Computed values

* CdI2-type CaI2: rVV10 highest zone-centre vibration of the computed cell 201.7 cm⁻¹
* CdTe in Cm: bond-order (force field) highest zone-centre vibration of the computed cell 184.6 cm⁻¹
* Mg3CdHg2Se2Te4 in P1: r²SCAN highest zone-centre vibration of the computed cell 278.5 cm⁻¹, energy of mixing from Cd2HgSeTe2 and Mg2HgSeTe2 in the Cm structure -3.109 meV/atom
* 2H-AgGaO2 in P63/mmc: r²SCAN highest zone-centre vibration of the computed cell 696.9 cm⁻¹
* SnZrI5Cl in P1: CAM-B3LYP (remark: doubtful: this method may have relaxed the cell to another structure than the given one) highest zone-centre vibration of the computed cell 354.0 cm⁻¹, energy of mixing from SnZrCl6 and SnZrI6 in the R-3 structure -13.76 meV/atom
* potassium barium gallium oxide (KBaGaO3) in C2/m: GGA-PBEsol highest zone-centre vibration of the computed cell 704.2 cm⁻¹
* intermetallic Co2NiIn3 in P4/mmm: PET-OMat-S (machine-learned potential) highest zone-centre vibration of the computed cell 202.1 cm⁻¹
* intermetallic Ti6AgAu in Pm-3: EAM (force field) highest zone-centre vibration of the computed cell 371.2 cm⁻¹, energy of mixing from Ti3Au and Ti3Ag in the Pm-3n structure -1.530 meV/atom